| Formula | Symmetry | System | Functional | Minimum optical phonon frequency ω_min at the Γ point (imaginary modes negative) [cm^-1] |
|---|---|---|---|---|
| Si | Ia-3, no. 206 | ε_[001] = +3%, uniaxial | r²SCAN | 174.5 |
| Sr2PtAu | P4/mmm, no. 123 | - | PET-OMat-S (machine-learned potential) | 54.94 |